We ran r2SCAN + T-matrix and Boltzmann transport on the Sb_Si defect in β-silicon nitride (1×10²⁰ cm⁻³ of defects in the +1 charge state, neglecting phonon-carrier scattering) (remark: this method missed its lab check on dopants that give free carriers; the defect's scattering is probably a little low; may not be converged in the phonon mesh; this method makes the pure crystal's conductivity far too high) and found that its lattice thermal conductivity perpendicular to the c axis at 300 K is 55.9 W/m·K and its lattice contribution to the thermal conductivity in the c direction at 300 K is 102 W/m·K. When a free-standing (100) film of 6 cation layers cut from rutile (P42/mnm) TiO2 (2×2 cell, with 2 × (O added as a peroxide) on each face per 54 Å² cell) is calculated with r2SCAN+rVV10 (remark: not checked against measurements), the distance between cation planes 1 and 2, counting inward from the surface (average of top and bottom faces) is 2.276 angstrom, the distance between cation planes 2 and 3, counting inward from the surface (average of top and bottom faces) is 2.326 angstrom and the distance between cation planes 3 and 4, counting inward from the surface (average of top and bottom faces) is 2.273 angstrom. We ran DD-PBE0 on H_i in a-Ga-Zn-O (Ga:Zn = 1:2) (model 2 (156 atoms/cell), Fermi level at EC, reservoir ½H2) (remark: a learned potential made the glass; the activation energy is too high, to judge by measurements) and found that its E_f + Em (lowest formation energy, long-range migration barrier), q = +1 is 1.05 eV. We ran r2SCAN on interstitial H in amorphous InGaZnO4 of low density (4.75 g/cm³) (charge -1, with H bonded to Zn at 1.72 Å, In at 2.20 Å, In at 2.21 Å, and 2.37 Å from the nearest O) (remark: a learned potential made the glass; this method's wavenumbers just missed their lab check) and found that its maximum harmonic vibrational wavenumber of H is 1331 cm-1 and its Bader net charge on hydrogen is -0.48 e. When Al3Sc (Pm-3m) (L12 structure, in tension along [100], other stresses relaxed) is calculated with r2SCAN (remark: past the first instability in r2SCAN), the E_strain at tensile strain ε = 15% is 161.4 meV per atom, the E_strain at tensile strain ε = 17.5% is 203.1 meV per atom, the E_strain at tensile strain ε = 20% is 246.6 meV per atom, the E_strain at tensile strain ε = 22.5% is 292.3 meV per atom, the E_strain at tensile strain ε = 25% is 339.4 meV per atom and the E_strain at tensile strain ε = 27.5% is 387.4 meV per atom. We ran r2SCAN+rVV10 on polar Pca2₁ Hf0.5Zr0.5O2 containing Y on 6.25% of cation sites together with compensating O-site vacancies on 1.56% of O sites ((111) film, 0% biaxial strain, Hf15Zr15Y2O63 SQS cell, homogeneous polarization switching via the tetragonal phase) (remark: not checked against measurements) and found that its polarisation switching barrier is 48.5 meV per formula unit, its E_reversed − E_initial (dopants fixed in place) is 16.6 meV per formula unit, its spontaneous polarisation along c, taken as half the switched charge is 48.8 μC/cm² and its out-of-plane spontaneous polarization is 28.4 μC/cm². When an O atom (bonded to 3 Ga and 1 Zn; to 1 Ga and 3 Zn without the defect; 2.38 Å from the defect) at an O vacancy holding one H (charge -1; as H on metal; the missing O was bonded to 2 Ga and 1 Zn; nearest metals Ga at 1.7 Å, Zn at 1.8 Å, Ga at 2.5 Å, Zn at 3.1 Å and Zn at 3.3 Å) in non-crystalline Ga-Zn oxide of metal composition Ga:Zn = 1:5 is calculated with HSE06 on r2SCAN geometries (remark: such values missed their lab check; a learned potential made the glass; metals trap two of the electrons, and in HSE06 such forms are almost never as stable as charge +1), the NQCC C_Q for ¹⁷O is 2.62 MHz. We ran r2SCAN on the (Mg_Si–Al_Si) defect complex in quartz (silicon dioxide) (P3221, no. 154) (charge -1, atom: Al with 4 O at 1.69 to 1.88 Å, part of the defect) and found that its net Bader charge on Al in the ground state is 2.49 e. We ran harmonic transition-state theory on optB88-vdW//rev-vdW-DF2 on the reaction CH2COH* → CHCOH* + H* on Rh(111) (remark: the same calculation in rev-vdW-DF2 missed its lab check on barriers) and found that its log10 of the rate constant of the forward reaction in s⁻¹ at 200 °C is 10.2, its log10 of the rate constant of the forward reaction in s⁻¹ at 300 °C is 10.7, its log10 of the rate constant of the forward reaction in s⁻¹ at 400 °C is 11.1 and its base-10 logarithm of the per-site reverse rate constant in s⁻¹ at 300 °C and unit coverages is 7.2. We ran rev-vdW-DF2 on r2SCAN+rVV10 geometries on the reaction Si-N + HF → Si-F + H-N of one molecule with one Si-N bond in amorphous hydrogenated silicon nitride (SiN:H) with 20 atomic percent hydrogen (simulation cell Si44N62H26) (one 1.78 Å bond, chosen for its low-lying saddle point, between the attacked Si (bonded to 4 N) and the leaving N (bonded to 1 H and 2 Si, at 112° and 133° to the bond)) (remark: barely checked against measurements; the glass is a bond-switching model; probably about 0.2 eV too low, to judge by coupled cluster on molecules; the highest of 2 saddles; the attacked bond doesn't fully break; a higher saddle may lie on the way) and found that its relative TS energy ΔETS (w.r.t. the gas-phase reactant and guest-free glass) is -0.25 eV and its transition-state energy above the molecule's lowest state beside the bond is 0.27 eV. When the reaction SiCl2(g) + H* → SiHCl2* (insertion in a surface bond) at a surface Ge atom on H-covered Ge(110) (1.36 nm² cell) is calculated with RPBE//r2SCAN+rVV10 (remark: not checked against measurements), the pre-reaction adsorption energy, negative when bound is -0.06 eV and the reaction energy relative to the separated reactants is -1.18 eV. We ran HSE06-D3(BJ)//r2SCAN+rVV10 on the reaction Zn(tfac)* + F* + Htfac(g) → Zn(tfac)2* + HF(g) (tfac = trifluoroacetylacetonate) at a top Zn atom (originally bonded to 4 F and 1 O) on fluorinated (10-10)-oriented wurtzite ZnO, fluorine areal density 11.9×10¹⁴ cm⁻² (1.34 nm² slab cell) (remark: not checked against measurements; the surface is metastable, as it has a lower form) and found that its ligand uptake energy (negative = exothermic) is -0.46 eV. We ran a mean-field microkinetic model on rev-vdW-DF2 (worse than guessing on published processes) on Mo-on-Mo(110) thermal ALD (precursor: Mo(N(CH3)2)4, reactant: CH3OH) (doses: 10 Pa for 2 s then 100 Pa for 10 s, with 5 s purges) (remark: this model missed its lab check; the model has no sink for the precursor's carbon, so any that stays limits growth; saturation is unsure, as dense layers rebuild the surface; no growth of Mo, with solid C favoured; that may be false, as this functional puts deposition too far uphill) and found that its net areal density of Mo atoms added per cycle at 300 °C is 0.00 atoms/nm² and its net areal density of Mo atoms added per cycle at 400 °C is 0.00 atoms/nm². When Ag at an Mo site in a-MoN (averaged over sites) is calculated with RPBE on r2SCAN geometries (remark: not checked against measurements; a learned potential made the glass), the E_sub with μ_Ag and μ_Mo set to the bulk elements is 2.71 eV. When the reaction O-H* + WCl5 → O-WCl4* + HCl on amorphous Al2O3 with 7.2 OH per nm² (1.11 nm² cell, gas at 10 Pa) is calculated with transition-state theory on r2SCAN+rVV10 (remark: not checked against measurements; one patch of a glass that a learned potential made; the slab has a lower form; with estimated vibrations), the −kB d ln k_des/d(1/T) of the gaseous product at 250 °C is 0.32 eV, the base-10 logarithm of the Arrhenius A factor for release of the gaseous product from the surface, in s⁻¹, at 250 °C is 15.8 and the common logarithm of k_des in s⁻¹ for the volatile product at 250 °C is 12.7. We ran PBE0-D4//rev-vdW-DF2 on solid In(C9H19N)(C3HF6O)3 (C9H19N has SMILES CC1(C)CCCC(C)(C)N1, C3HF6O has SMILES [O-]C(C(F)(F)F)C(F)(F)F) (molecular crystal in the P21/c structure, primitive cell of 4 formula units) (remark: the same calculation in rev-vdW-DF2 missed its lab check on differences between like compounds) and found that its vibrationless sublimation energy Δ_subE at 0 K is 117.1 kJ/mol, its molar sublimation enthalpy Δ_subH_m(298 K) is 112.0 kJ/mol and its D4 dispersion contribution to the static sublimation energy is 114.6 kJ/mol. When the reaction Si-CH3 + HCl → Si-Cl + CH4 of one molecule with one Si-CH3 bond in organosilicate glass (SiCOH) with two methyl groups to three Si (modelled as Si27C18O45H54) (at one 1.84 Å bond picked as typical, with the attacked Si bonded to 3 O and 1 C, and the leaving C to 3 H and 1 Si at angles of 107°, 112° and 113° to the bond) is calculated with r2SCAN+rVV10 (remark: the glass is a bond-switching model), the zero-point energy correction to the pre-reaction complex energy (relative to the free gas and the empty glass) is 0.06 eV, the ΔE_ZPE at the TS (vs. free gas + empty glass) is 0.07 eV and the zero-point energy correction to the energy of reaction (from the gas-phase molecule and the empty glass, with the by-product released as free gas) is 0.05 eV. We ran RPBE on rescaled r2SCAN geometries on a free-standing (0001) slab, 0.44 nm thick, of hexagonal niobium disilicide (P6222, no. 180) (2-layer slab at 300 K, current in the [10-10] direction) (remark: not checked against measurements) and found that its width-normalised ballistic conductance for a chemical potential shift of -0.2 eV is 3.84 G₀/nm, its width-normalised ballistic conductance for a chemical potential shift of -0.1 eV is 4.32 G₀/nm, its width-normalised ballistic conductance for a chemical potential shift of +0.1 eV is 4.43 G₀/nm and its width-normalised ballistic conductance for a chemical potential shift of +0.2 eV is 3.76 G₀/nm. We ran B2GP-PLYP-D3(BJ)//ωB97X-D3(BJ) on the gas-phase dissociative ionization e⁻ + Ru(CO)3(thf) → Ru(CO)3 + THF⁺ + 2 e⁻ (thf: tetrahydrofuran) (remark: not checked against measurements) and found that its thermochemical threshold at 0 K is 10.77 eV. We ran DD-PBE0 on HSE06 geometries on the (N_i–Sn_Si) defect complex in diamond cubic silicon (charge 0, spin 1/2, about Cs symmetry, nucleus: Si with 1 N at 1.76 Å, 3 Si at 2.32 to 2.65 Å and 1 Sn at 2.63 Å, 2.65 Å from the atom with the most spin) (remark: sensitive to the k-mesh; the isotropic part lacks core polarization) and found that its Fermi-contact hyperfine coupling a for silicon-29 is -35.3 MHz and its ²⁹Si anisotropic HFCC A_aniso (A∥ = A_iso + 2A_aniso) is -2.60 MHz. When free-standing rs-MgO(110) (bulk space group Fm-3m, thickness of 5 cation layers) (without adsorbed species) is calculated with r2SCAN on r2SCAN+rVV10 geometries (remark: not checked against measurements), the surface formation energy (mean of both faces) is 2.54 J/m^2, the energy relative to the bulk rock salt (Fm-3m) phase is 785.6 meV per cation and the abs(E_vac(top face) − E_vac(bottom face)) is 0.00 eV. We ran r2SCAN-D4//ωB97X-D3(BJ) on the gas-phase dissociative electron attachment e⁻ + MoCl5(OH) → MoCl5 + OH⁻ (remark: not checked against measurements) and found that its thermochemical threshold at 0 K is 0.61 eV. When a Si dangling bond (backed by two N and one O) with added OH near the interface of Si4O5N2 on Si(001) (d_int = 1.9 Å (in a-Si4O5N2, from interface #1)) is calculated with r2SCAN (remark: one site in one model; the site was built around H, so may be tight; a lower structure may be missing; not checked against measurements), the passivation reaction energy (negative if exothermic) exchanging atoms with O2 molecules and H2 molecules (Fermi level at mid-gap of Si) is -4.90 eV and the passivation reaction energy ΔEr (products minus reactants, H2O source, 1/2 H2 by-product, EF at mid-gap of Si) is -2.42 eV. When the isolated neutral B–O diatomic system (lowest-energy state found, μ > 0 for O(δ+) polarity) is calculated with scalar-relativistic r2SCAN, the dipole moment with the atoms 0.6 Å apart is -0.86 D, the dipole moment with the atoms 0.7 Å apart is -0.99 D, the dipole moment with the atoms 0.8 Å apart is -1.23 D, the dipole moment with the atoms 0.9 Å apart is -1.50 D and the dipole moment with the atoms 1 Å apart is -1.78 D. When the gas-phase dissociative ionization e⁻ + BCl3(OH2) → BCl3 + H2O⁺ + 2 e⁻ is calculated with ωB97M-V//ωB97X-D3(BJ) (remark: not checked against measurements), the thermochemical threshold at 0 K is 12.71 eV. We ran scalar-relativistic Hartree-Fock on the isolated neutral Kr–La diatomic system (lowest state found, E(AB) − E(A) − E(B)) (remark: not checked against measurements) and found that its interaction potential at an internuclear distance of 2.4 Å is 3.079 eV, its interaction potential at an internuclear distance of 2.6 Å is 1.673 eV, its interaction potential at an internuclear distance of 2.8 Å is 0.929 eV, its interaction potential at an internuclear distance of 3 Å is 0.542 eV, its interaction potential at an internuclear distance of 3.25 Å is 0.307 eV and its interaction potential at an internuclear distance of 3.5 Å is 0.194 eV. We ran PW6B95-D3(BJ)//ωB97X-D3(BJ) on the homogeneous gas-phase protolytic reaction between SiH(CH3)3 and N2H4 producing SiH(CH3)2(NHNH2) and CH4 (remark: the same calculation in ωB97M-V missed its lab check on activation energies) and found that its singlet TS enthalpy relative to isolated reactants (T = 298 K) is 192.7 kJ/mol. When substitutional Y on the In sublattice at an anti-phase boundary on (110) in cubic indium(III) phosphide (F-43m, no. 216) (after shear displacement parallel to the boundary plane, starting from the ideal structure, defect charge q = 0) is calculated with PBEsol on r2SCAN geometries (remark: not checked against measurements; the reference site may not be converged), the E_seg at the site nearest the fault plane, negative for binding is 0.781 eV and the segregation energy at the lowest-energy site near the fault (negative = bound) is -0.122 eV. We ran r2SCAN on interstitial O in GeSi3 (P-4m2) (an ordered alloy) (remark: may be far off, from a poor partition) and found that its oxygen Bader net charge at a total defect charge of 0 is -1.72 e. When an O atom (bonded to 3 Ga; 3.86 Å from the defect) at an O vacancy holding one H (charge +1; as H on metal; the missing O was bonded to 3 Ga; nearest metals Ga at 1.8 Å, Ga at 2.0 Å, Ga at 2.3 Å, Ga at 3.1 Å and Ga at 3.2 Å) in Ga2O3 with an amorphous structure is calculated with r2SCAN (remark: such values missed their lab check; a learned potential made the glass), the NQCC C_Q for ¹⁷O is 5.00 MHz and the EFG asymmetry parameter η is 0.38. We ran PBEsol on a NaCl-type SrO–BaO superlattice with (110) orientation (1 and 1 cation planes in turn, stress-free, space group P4mm, pseudocubic axes a ≤ b, single domain at 0 K and fixed strain) (remark: not checked against measurements; functionals disagree on how polar it is; the cell is polar, so this may be a frozen ferroelectric's response) and found that its out-of-plane dielectric constant between fields of ±1 MV/cm is 47.3, its out-of-plane polarisation induced by a field of 1 MV/cm is 4.10 μC/cm² and its capacitive energy density with an electric field of 1 MV/cm across the layers is 2.04 J/cm³. When an O atom (bonded to 2 In, 1 Ga and 1 Zn; 3.04 Å from the defect) at an O vacancy holding two H (charge +2; as one H on metal and a hydroxyl; the missing O was bonded to 2 In and 1 Ga; nearest metals In at 2.1 Å, In at 2.4 Å, Ga at 2.4 Å, Ga at 3.2 Å and Zn at 3.5 Å) in amorphous In-Ga-Zn oxide (In:Ga:Zn = 3:1:2) is calculated with HSE06 on r2SCAN geometries (remark: such values missed their lab check; a learned potential made the glass), the NQCC C_Q for ¹⁷O is -1.98 MHz.